compound	space group	method	conduction-band effective mass [m_e]
LaY2O4I	P4/mmm	DFT-LDA	0.93